According to DFT-PBEsol, the (101) face of V$_3$Mo$_2$Rh in No. 123 (11.5 Å thin film) has a density of states within about 0.2 eV of the Fermi level of 0.925 states/eV per atom.